Calculations on the (111) surface of Cu2AlSi2 (P4/nmm) with DFT-r2SCAN yield a surface energy of 0.70 J/m2.

Calculations on Zn$_2$SrO$_3$ (#71) with r2SCAN0 yield a net magnetic moment μ of 0.00 μB per atom.

Calculations on Ge2Te3 (P1) with r2SCAN+D4 yield an E$_f$ of -0.05 eV atom⁻¹.

With HSE06 with independent particles, at 589 nm, we obtain for ordered Mg$_{0.5}$Zn$_{0.5}$O (#156) (wavelength: 589) an index of refraction at λ = 589 nm (HSE06, if hν is below the direct bandgap) of 1.77 and a HSE06 birefringence at 589 nm (if below the direct band gap) of 0.001.